[RPBE] Th diffusion along the coincident-site Ir(111)/TaN(0001) heterointerface (N-terminated, WC-type TaN), lattices matched 16:13 by surface cells, in-plane rotation 13.9°, TaN lattice strained to fit by 2.7% and 2.7% (remark: the same calculation in r2SCAN missed its lab check; an idealized interface): Em(Th_i) along [1-21], interstitial or interstitialcy = 2.79 eV